DFT results

Crystal & Case & Functional & Remark & Log10 of the forward rate constant in s⁻¹ (200 °C) & Log10 of the forward rate constant in s⁻¹ (300 °C) & Log10 of the forward rate constant in s⁻¹ (400 °C) & Log10 of the backward rate constant in s⁻¹ (300 °C, per site at unit coverages) \\
\hline
the reaction Al(acac)* → Al* + acac* on Ru(0001) & acac: acetylacetonate & harmonic transition-state theory on optB88-vdW//rev-vdW-DF2 & the same calculation in rev-vdW-DF2 missed its lab check on barriers; DFT didn't follow the whole path & -0.1 & 2.2 & 3.8 & 10.2 \\
splitting of surface-bound BCl into adsorbed boron and chlorine atoms on Mo(110) & - & harmonic transition-state theory on RPBE//rev-vdW-DF2 & - & 5.3 & 6.5 & 7.3 & 3.6 \\